r2SCAN+rVV10 gives As2O3 (P21) a vibrational free energy F_vib at T = 50 K of 66 meV per atom, a vibrational free energy F_vib at T = 100 K of 63 meV per atom, a vibrational free energy F_vib at T = 200 K of 50 meV per atom, a vibrational free energy F_vib at T = 298 K of 30 meV per atom, a vibrational free energy F_vib at T = 600 K of -67 meV per atom and a vibrational free energy F_vib at T = 1000 K of -250 meV per atom.